First-principles data

We ran hybrid DFT (HSE06) on a 2D slab of PbCl₂ and found that its theoretical lowest direct bandgap is 4.734 eV.

When CsCl-type TiCo (-2.25% uniaxial deformation along [111], cell otherwise fixed) is calculated with DFT (PBE), the density of states N(E) averaged over approximately EF ± 0.2 eV is 1.038 states/eV per atom, the Fermi velocity averaged over the Fermi surface is 3.296 10⁵ m/s, the electron spin polarization in an energy window around EF is 20.32 % and the maximum spin magnetic moment on a single atom is 0.844 μ_B.

When ZrSiO₄ (P2₁2₁2, no. 18) is calculated with DFT (r2SCAN), the hole effective mass (harmonic mean over directions) is 1.567 m_e.

We ran DFT (PBEsol) on MgS₂ (R3̄m, no. 166) (sheared by +4.5% between the [0001] and [11̄00] axes) and found that its total energy per atom referenced to zero strain is 3.120 meV/atom and its shear stress component is 1.096 GPa.

We ran DFT (PBEsol) on R8 Ge (R-3) and found that its compression modulus is 65 GPa. Experimentally, Ge (diamond structure, Fd-3m) has a bulk modulus of 77 GPa (single crystal).

When La2FeAlO6 (P4/mmm) is calculated with DFT (LDA), the density of states N(E) averaged over approximately EF ± 0.2 eV is 0.254 states/eV per atom, the electron spin polarization in an energy window around EF is -58.09 % and the maximum spin magnetic moment on a single atom is 1.997 μ_B.

We ran DFT (PBEsol) on RuCu₂ (Fm3̄m, no. 225) and found that its theoretical band gap is 0.00 eV.

We ran DFT (PBE) on NaPF₆ (Fm3̄m, no. 225) and found that its CBM effective mass is 0.67 m_e.